Simulation summary

compound; symmetry; system; functional; nuclear quadrupole coupling constant (NQCC) of gallium-69 [MHz]; net spin within the atom's Voronoi cell [electrons]
wurtzite gallium(III) nitride; P63mc, hexagonal; scandium–vacancy complex (Sc_Ga–V_Ga), charge -1, spin 1, about Cs symmetry, nucleus: Ga with 4 N at 1.92 to 1.94 Å, 1.93 Å from the atom with the most spin, mean of 2 alike; PBEsol on HSE06 geometries; 7.49; 0.001